Simulation summary

When BaSb2O4 (space group C2/m) (at 300 K) is calculated with r2SCAN+rVV10, the frequency below which heat is carried (50%) is 46 cm-1 and the frequency below which heat is carried (90%) is 319 cm-1.
When CuCr4GeS8 (space group F-43m) (at 300 K) is calculated with DFT-r2SCAN, the frequency below which heat is carried (50%) is 59 cm-1 and the frequency below which heat is carried (90%) is 155 cm-1.